First-principles data

Compound; Space group; System; Method; Result
S2 Sb5 Se5(100) surface; C2/m; 6.6 Å film; PBEsol; work function 5.0 eV
S1 Se1 Zn2; Pmn2₁; -; HSEsol; volume per atom 21 Å^3/atom
F2 Mn1 O6 S2; P3̄; nanosheet, 3 layers; rVV10; cleavage energy E_cl 0.2 J/m2
C4 Nb3 Ta5; Cm; -; TPSS; mean density of states in a window of roughly ±0.4 eV centred on E_F 0.345 states/eV per atom